First-principles data

orthorhombic Br3CsPb (No. 62) was studied in GGA-PBE (remark: doubtful: the result may have an error that comes from the set-up or the analysis), where its electron band mass equals 0.68 m0.

Within GGA-PBEsol, O6Pb2TiZr (No. 160) (ε_biax = +1.6% in the (0001) plane, all other strains zero) is found to have an electron band mass of 1.44 m0.

Within DFT-LDA, thortveitite-type As2Cd2O7 is found to have an electron band mass of 0.26 m0.

Sr2TiSnO6 (P4/mmm) (+6.75% shear strain between [110] and [001]) was studied in GGA-PBE, where its electron band mass equals 0.41 m0.